DFT results

[PBEsol ΔSCF on r2SCAN+rVV10 geometries] α-cristobalite SiO₂(101) slab with single (Q3) silanols at a coverage of 4.9 nm⁻², surface O atom (bonded to Si, and to Si of the adsorbate; level with the adsorbate-free surface's top heavy atom) beside the adsorbed product of the step O-H* + SiMe2(NMe2)2 → O-SiMe(NMe2)2* + CH4, adsorbed at an areal density of 0.61/nm² (remark: its lab check passed, but had no case like this; the product may have lower forms): core-level O 1s binding energy (from the vacuum level of the adsorbate-free surface, calibrated to one measured line) = 537.62 eV, core-level O 1s binding-energy shift (relative to the substrate's own line) = -0.32 eV
[PBEsol ΔSCF on r2SCAN+rVV10 geometries] am-HfO₂ with a surface OH concentration of 6.7 per nm², surface O atom (bonded to H and Hf, and to C of the adsorbate; donating an H bond to O; 0.4 Å below the adsorbate-free surface's top heavy atom) beside intact adsorbed butanal, adsorbed at an areal density of 0.84/nm² (remark: its lab check passed, but had no case like this; one small patch, and a learned potential made the glass; a bond of the surface opens): core-level O 1s binding energy (from the vacuum level of the adsorbate-free surface, calibrated to one measured line) = 537.49 eV, core-level O 1s binding-energy shift (relative to the substrate's own line) = 2.98 eV
[r2SCAN ΔSCF on r2SCAN+rVV10 geometries] bare α-Al2O3(0001), O atom (bonded to H and O, and to Al of the surface) of intact adsorbed H2O2, coverage 0.73 per nm² (remark: less sure, as electrons probably drifted into a level that the hole pulls down): core-level O 1s binding energy (from the vacuum level of the adsorbate-free surface, calibrated to one measured line) = 540.77 eV, core-level O 1s binding-energy shift (relative to the substrate's own line) = 5.43 eV, final-state (screening) part of the O 1s shift (relative to the substrate's own line) = 0.78 eV